{"formula": "MoS2 monolayer with a P-3m1 Ca(OH)2(0001) overlayer", "xc": "r²SCAN+rVV10", "remark": "an idealized interface; this method failed its lab check", "inverse interface capacitance with relaxed ions [m²/F]": 9.7, "added equivalent oxide thickness with relaxed ions [Å]": 3.3}
{"formula": "Im-3m Ta(110) with a P4/nmm BiOCl(001) overlayer", "xc": "r²SCAN+rVV10", "remark": "an idealized interface; this method failed its lab check", "inverse interface capacitance with relaxed ions [m²/F]": 2.2, "added equivalent oxide thickness with relaxed ions [Å]": 0.8}